First-principles data

formula	symmetry	method	real part ε1 of the complex permittivity for 633 nm light	imaginary part of the relative permittivity at 633 nm
PuAm2O6	P-3m1	r²SCAN+U	1.7	1.6
Mg2TiRh4Sn	P4/mmm	r2SCAN meta-GGA	9.2	21
Y4SiAsSe2	P2/m	r2SCAN meta-GGA	6.3	8.1
D022 niobium trialuminide	-	r2SCAN meta-GGA	18	30
Ca6Ag5Zn	Cmmm	r2SCAN meta-GGA	-6.8	8.0
In4As3Se	I-42m	r²SCAN+rVV10	7.6	0.35
Sc4As2PS	P2/m	r2SCAN meta-GGA	8.7	8.7
Ru5Rh	Cm	r2SCAN meta-GGA	-0.88	54
Ce2ONSe	P3m1	r2SCAN meta-GGA	12	1.3
NbNi2Pd3	Cmmm	r2SCAN meta-GGA	3.0	32
MgAg3	P63/mmc	r2SCAN meta-GGA	-22	4.3
Hf3TiRu4	Pmmm	r2SCAN meta-GGA	11	28